DFT results

We ran GGA-PBEsol on Al2SrRa2As4 (C2/m) and found that its atomic volume is 28.5 A^3/atom.